1. K2S3 (100) surface (Cmc21, no. 36), 7.1 Å film: revPBE E_vac − E_CBM 2.73 eV
2. AlHfN2F (P-6m2), (11-20) surface, 8.3 Å film: optB88-vdW E_vac − E_CBM 3.75 eV
3. ordered In0.75Ga0.25Se (Pm, no. 6), 2D sheet, 2 layers: DFT-LDA (remark: doubtful) E_vac − E_CBM 4.82 eV
4. RuNbSb half-Heusler (110) surface, 8.7 Å film: r²SCAN E_vac − E_CBM 4.08 eV
5. cubic SnMg2 (110) surface, 9.5 Å film: GGA-PBEsol E_vac − E_CBM 3.49 eV
6. hexagonal Y2O2S (11-20) surface (P-3m1, no. 164), 5.6 Å film: vdW-DF-cx E_vac − E_CBM 1.86 eV
7. altaite (PbTe), (110) surface plane, 11.4 Å film: r²SCAN E_vac − E_CBM 4.18 eV [measured: PbTe (Fm-3m): electron affinity 4.6 eV]
8. ordered Mg0.5Cd0.5Cl2, 2D sheet: HSE03 E_vac − E_CBM 3.09 eV
9. GaSe (P-6m2), sheet, 1 layer: HSE06@PBE E_vac − E_CBM 3.43 eV [measured: GaSe (phase not stated): electron affinity 3.35 eV]
10. hexagonal GeO2 (0001) surface, 5.7 Å film: r2SCAN+D3(BJ) E_vac − E_CBM 6.11 eV
11. ordered SnS0.5Se1.5 (Pc, no. 7), 2D sheet, 1 layer: r²SCAN (remark: doubtful) E_vac − E_CBM 5.13 eV
12. ThGeO4 (001) surface (I41/a, no. 88), 14.3 Å film: DFT-LDA E_vac − E_CBM 3.29 eV
13. ordered In0.5Ga0.5Se (Pm, no. 6), 2D sheet, 1 layer: HSE06@PBE E_vac − E_CBM 3.92 eV
14. chalcopyrite GaP0.5As0.5 (110) surface (I-42d, no. 122), 13.7 Å film: GGA-PBEsol E_vac − E_CBM 4.35 eV
15. ordered Hf0.5Zr0.5PtSe4, 2D sheet: GGA-PBE E_vac − E_CBM 4.62 eV
16. NaKTe (001) surface (Pnma, no. 62), 9.2 Å film: DFT-LDA E_vac − E_CBM 1.96 eV